Compound	Space group	Case	Functional	Remark	Result
EuAg$_{2}$GeSi	I4mm	-	r2SCAN meta-GGA	-	formation enthalpy -0.40 eV per atom
PtSbSe	Pmn2$_{1}$	-	MS-PBEl	-	atomic volume 22.3 Å³ per atom
Ta-W-Mo compound Ta$_{3}$W$_{2}$Mo	Cmmm	-0.5% biaxial strain in the (100) plane	DFT (PBEsol)	-	atomic volume 16.4 Å³ per atom
Cu-Al compound Cu$_{2}$Al$_{3}$	I4/mmm	-	rSCAN	-	electronic density of states near the Fermi level (within about 0.2 eV) 0.320 states/eV per atom
hafnium platinum selenide Hf$_{3}$PtSe$_{8}$	P1	-2% biaxial strain in the (001) plane	SevenNet-l3i5+D3(BJ) (machine-learned potential)	-	total energy per atom referenced to zero strain 5.013 meV/atom; average in-plane normal stress (+ tensile, − compressive) -1.849 GPa
MgGeS$_{2}$	P4/mmm	-	vdW-DF-cx	-	atomic volume 19.1 Å³ per atom
ordered CdTe$_{0.75}$S$_{0.25}$	Amm2	-	HSE06 hybrid DFT	-	theoretical min. direct gap 1.256 eV
Ba2Y2Sn2O	I4/mmm	-	DFT (PBEsol)	-	atomic volume 29.3 Å³ per atom
W2AgTe4	P3m1	on the lattice of Nb2AgTe4	r2SCAN+rVV10	-	average nearest-neighbor distance 2.744 Å; average of the 6 shortest interatomic distances from the W site 2.755 Å
Mg-Pb-Cu-In compound Mg$_{3}$Pb$_{3}$Cu$_{4}$In$_{4}$	C2/m	C2/m order with 75% unlike pairs	r2SCAN meta-GGA	-	theoretical band gap 0.00 eV
Ni-Rh-Al compound Ni$_{2}$RhAl$_{5}$	Imm2	-	r2SCAN meta-GGA	-	ρ$_{calc}$ 5.620 g/cm³; average nearest-neighbor distance 2.589 Å; a-axis lattice constant 3.645 Å; lattice parameter b 3.681 Å; c-axis lattice parameter 15.64 Å; average of the 12 shortest interatomic distances from the Rh site 2.678 Å
Sr-Cu-In compound SrCuIn$_{3}$	I4mm	-	SevenNet-0 (machine-learned potential)	-	elastic stiffness coefficient c$_{44}$ 9.59 GPa; Poisson's ratio ν$_{H}$ in the Hill approximation 0.386; longitudinal sound speed in the polycrystalline material 2.904 km s⁻¹; transverse sound velocity v$_{t}$ of the polycrystalline aggregate 1.253 km s⁻¹; Debye temperature from elastic wave velocities 142.9 K
Co-Pd-Cu compound Co$_{4}$PdCu	P$\bar{6}$	on the lattice of Co4NiCu	r2SCAN meta-GGA	-	theoretical band gap 0.00 eV
molybdenum thallium chloride MoTlCl$_{6}$	Fm$\bar{3}$m	-	LAK	-	electronic density of states near the Fermi level (within about 0.2 eV) 0.970 states/eV per atom; spin polarization around the Fermi energy 100 %; maximum spin magnetic moment on a single atom 0.985 μB
Cu-Au-In compound Cu$_{2}$AuIn	P4/mmm	-	HSE06 hybrid DFT	-	electronic density of states near the Fermi level (within about 0.2 eV) 0.214 states/eV per atom; average v$_{F}$ 14.86 10⁵ m/s
In$_{5}$N$_{2}$PAs$_{2}$	Imm2	-	SCAN+rVV10	doubtful: it includes the strain energy of another functional's geometry	formation enthalpy -0.10 eV per atom